Computed values

Task: estimate the LAK + Landauer transport result for zinc at a Σ7 (321)[1̄11] symmetrical tilt grain boundary in face-centered cubic iridium (substituted for Ir, areal solute concentration 3.62 atoms/nm²) (remark: the same calculation in r2SCAN missed its lab check on pure metals' clean boundaries; may not be converged).
Answer: specific resistance added to the clean boundary's 0.019 fΩ m², specific resistance 0.836 fΩ m², mean electron reflection probability 62.2 % and Landauer conductance per area 0.7450 ×10¹⁵ S/m²

Q: What does LAK + Landauer transport give for Mg at the Σ9 symmetric tilt GB in bcc Mo with boundary plane (221) and tilt axis [11̄0] (substituted for Mo, areal solute concentration 3.36 atoms/nm²) (remark: the same calculation in r2SCAN missed its lab check on pure metals' clean boundaries; may not be converged)?
A: The specific resistance added to the clean boundary's is 0.246 fΩ m², the specific resistance is 1.19 fΩ m², the mean electron reflection probability is 57.8 % and the Landauer conductance per area is 0.4857 ×10¹⁵ S/m².

Task: estimate the LAK + Landauer transport result for O at the Σ5 (310)[001] symmetric tilt grain boundary in bcc W (interstitial, 3.15 solute atoms per nm²) (remark: the same calculation in r2SCAN missed its lab check on pure metals' clean boundaries; the solute changed the boundary's structure; may not be converged).
Answer: specific resistance added to the clean boundary's 0.41 fΩ m², specific resistance 1.70 fΩ m², mean electron reflection probability 56.6 % and Landauer conductance per area 0.3328 ×10¹⁵ S/m²